Computed values

formula, system, functional, remark, density of states N(E) averaged over approximately E_F ± 0.4 eV [states/eV per atom]
TaS2 (tantalum disulfide), 2D sheet, vdW-DF-cx, doubtful: the cell's symmetry or starting geometry may have kept it from a lower structure, 0.629